| Compound | Symmetry | Case | Theory | Remark | Result |
|---|---|---|---|---|---|
| β-gallia | C2/m, #12 | vacancy–Li defect pair (V$_{O}$–Li$_{Ga}$), mean bond lengths 1.84 Å to the 4 O neighbours of the Ga site and 1.91 Å to the 3 Ga neighbours of the O site, net magnetization 2 μB at charge +2 and 1 μB at charge +1 | HISS | such values missed their lab check | PL band width W(0 K) for electron capture by the +2 state 0.62 eV |
| monoclinic HfO2 | P21/c | C on O's site next to Sn on Hf's site, on the O site with 3 Hf neighbours at a mean 2.08 Å, net spin 0 μB at charge +2 and 1 μB at charge +1, in a metastable form at charge +1 | r2SCAN | it has rearranged away from the named sites; one charge is never the lowest (negative U); the host also self-traps holes; such values missed their lab check | PL band width W(0 K) for hole capture by the +1 state 0.47 eV |
| periclase (magnesia) | - | Co substitutional on Mg (Co$_{Mg}$), total magnetic moment 0 μB for q = +1 and 1 μB for q = 0, metastable configuration at q = 0 | r2SCAN | the spin is unsure; a lower electronic state was found; such values missed their lab check | PL band width W(0 K) for electron capture by the +1 state 0.81 eV |
| 2H-tungsten(IV) selenide | - | Se vacancy (V$_{Se}$), M$_{tot}$ = 0 μ_B at q = 0, M$_{tot}$ = 1 μ_B at q = -1 | r2SCAN | such values missed their lab check | PL band width W(0 K) for hole capture by the -1 state 0.09 eV |
| tetragonal strontium titanium oxide | I4/mcm, #140 | Cu substitutional on Ti (Cu$_{Ti}$), M$_{tot}$ = 1 μ_B at q = +2, M$_{tot}$ = 0 μ_B at q = +1 | HISS | a lower electronic state was found; depends on the cell's size; may include a distortion of the host itself; such values missed their lab check | PL band width W(0 K) for electron capture by the +2 state 0.56 eV |
| monoclinic zirconium oxide | - | interstitial C (C$_{i}$), total magnetic moment 1 μB for q = +3 and 0 μB for q = +2, metastable configuration at q = +3 | HSE06 | one charge is never the lowest (negative U); such values missed their lab check | PL band width W(0 K) for electron capture by the +3 state 0.68 eV |
| β-trisilicon tetranitride | - | Si–Mg defect pair (Si$_{N}$–Mg$_{Si}$), 3-fold Si-coordinated N site, mean distance 1.73 Å, total magnetic moment 1 μB for q = 0 and 0 μB for q = -1, metastable configuration for q = -1 | HSE06 | such values missed their lab check | PL band width W(0 K) for electron capture by the 0 state 0.53 eV; PL band width W(0 K) for hole capture by the -1 state 0.55 eV |
| hexagonal La2O3 | P-3m1 | Co on La's site, net spin 5 μB at charge +1 and 4 μB at charge 0 | HSE06 | such values missed their lab check | PL band width W(0 K) for electron capture by the +1 state 0.49 eV |